DFT results

rev-vdW-DF2//r²SCAN+rVV10 run on a-SiO2 slab with 4.1 surface OH per nm², reaction [C10H22Si]H* + RuO4 → [C10H22Si]ORuO2(OH)* at a full inhibitor layer of (dimethylamino)dimethyl(octyl)silane (bound by SiMe2(nOct)(NMe2) + H* → SiC10H23* + C2H7N; 2.8 per nm²), less one molecule per cell,, lateral cell area: 1.45 nm² (remark: not checked against measurements; one patch of a glass that a learned potential made; the reference layer relaxed to a lower form; the slab has a lower form) finished: transition-state energy (relative to the separated reactants) = 0.61 eV, activation barrier (from the adsorbed state) = 0.99 eV, reaction energy (from the separated reactants to the adsorbed products) = -0.84 eV
transition-state theory on rev-vdW-DF2//r²SCAN+rVV10 run on clean Cu(111) surface, reaction [C5H4N]* + Ru(PhEt)(Et-chd) → [C5H4N]Ru(PhEt)* + Et-chd (Ru(PhEt)(Et-chd) = (1-ethyl-1,4-cyclohexadiene)(ethylbenzene)ruthenium) at a full inhibitor layer of pyridine (bound by pyridine → C5H4N* + ½ H2; 4.7 per nm²), at a gas pressure of 10 Pa, in a 1.48 nm² simulation cell (remark: not checked against measurements; a surface atom is drawn up, over an unknown barrier; from a constrained structure, not a true saddle; with estimated vibrations) finished: Arrhenius activation energy of the reaction from the adsorbed state (250 °C) = 3.49 eV, log10 of the rate constant of the reaction from the adsorbed state in s⁻¹ (250 °C) = -17.8, log10 of the reaction probability per collision (250 °C) = -32.1
r²SCAN+rVV10 run on a-HfO2 slab with 6.7 surface OH per nm², reaction C5H9O2* + H2O → tBuCOOH + OH* at a full inhibitor layer of pivalic acid (bound by tBuCOOH + OH* → C5H9O2* + H2O; 3.3 per nm²), lateral cell area: 1.19 nm² (remark: this method missed its lab check on layers' densities and losses; one patch of a glass that a learned potential made) finished: reaction energy (from the separated reactants to the adsorbed products) = -0.20 eV, reaction energy (from the separated reactants to the separated products) = 0.86 eV, desorption energy of the gaseous product = 1.05 eV
transition-state theory on rev-vdW-DF2//r²SCAN+rVV10 run on bare (100) face of TiN, Mo(CO)6 adsorbed on a full inhibitor layer of HCOOH (bound by HCOOH → CHO2* + ½ H2; 5.6 per nm²), less one molecule per cell,, at a gas pressure of 10 Pa, in a 1.78 nm² simulation cell (remark: not checked against measurements; its electronic state is in doubt; with estimated vibrations) finished: log10 of the equilibrium fractional coverage by the intact molecule, ignoring reactions (250 °C) = -7.8
r²SCAN+rVV10 run on clean Ru(0001) surface, reaction Ru(tmm)(CO)3 → Ru(tmm)(CO)2* + CO* (Ru(tmm)(CO)3 = tricarbonyl(trimethylenemethane)ruthenium) at a full inhibitor layer of (dimethylamino)dimethyl(octyl)silane (bound by SiMe2(nOct)(NMe2) → SiC12H28N* + ½ H2; 1.9 per nm²), lateral cell area: 1.57 nm² (remark: not checked against measurements) finished: reaction energy (from the separated reactants to the adsorbed products) = -2.85 eV
optB88-vdW//r²SCAN+rVV10 run on clean W(110) surface, reaction MoCl5 → MoCl4* + Cl* at a full inhibitor layer of FC6H4NH2 (bound by FC6H4NH2 → C6H5NF* + ½ H2; 2.7 per nm²), less one molecule per cell,, lateral cell area: 1.48 nm² (remark: not checked against measurements; the inhibitors move aside, over an unknown barrier) finished: transition-state energy (relative to the separated reactants) = -4.16 eV, activation barrier (from the adsorbed state) = 0.23 eV, shift of the transition-state energy by the inhibitor (inhibited less uninhibited surface, each at its best site) = 1.83 eV, reaction energy (from the separated reactants to the adsorbed products) = -5.41 eV